Formula, Symmetry, System, Functional, Remark, Result
the aqueous cleavage of the P-O bond of PO(OH)2-OSi(OH)3 (a cluster model of phosphosilicate glass) by water, -, "3 further explicit waters, in pure water, associative path", ωB97M-V/C-PCM//B3LYP-D4, this method missed its lab check; the change with temperature is unreliable, "log10 of the Eyring rate per bond in s⁻¹ (80 °C, in pure water) -9.2; log10 of the Eyring rate per bond in s⁻¹ (160 °C, in pure water) -5.6"
β-Si3N4, P63/m, "Si on N's site next to a vacancy of N, charge -1, spin 1/2, on the N site with 3 Si at a mean 1.74 Å and the N site with 3 Si at a mean 1.74 Å, about C1 symmetry, nucleus: Si with 3 N at 1.75 to 1.77 Å, with the most spin", HSE, this charge is never the stable one; the isotropic part lacks core polarization, principal ²⁹Si hyperfine value (smallest in size) -691 MHz; principal ²⁹Si hyperfine value (middle in size) -695 MHz; principal ²⁹Si hyperfine value (largest in size) -815 MHz
Ruddlesden-Popper phase Ba₂TiO₄, -, "(001) film, -2% epitaxial strain, I4/mmm phase, ideal RP cell axes, a ≤ b", PBEsol on r2SCAN+rVV10 geometries, not checked against measurements, mean Born effective charge of O along a -3.12 e; mean Born effective charge of O along b -3.12 e; mean Born effective charge of O along c -2.60 e
"fluorinated β-Ga2O3(010), with 11.6 F per nm²", -, "top Ga atom (originally bonded to 3 F and 2 O) carrying 1 H (the surface has 1 F fewer), 1.37 nm² cell", r2SCAN+rVV10, "a state may be metastable; the surface is metastable, as it has a lower form", Bader charge of the Ga atom 1.68 e; outward displacement of the Ga atom 0.09 Å; length of the Ga atom's shortest bond to the surface 1.84 Å; number of the Ga atom's remaining bonds to the surface 3